DFT results

Crystal & Symmetry & Functional & Remark & Energy of mixing from SnScSbS4 and GeScSbS4 in the I-4m2 structure [meV/atom] \\
\hline
SnGeSc2Sb2S8 & C222, #21 & HSEsol & doubtful: it includes the strain energy of another functional's geometry & -0.648 \\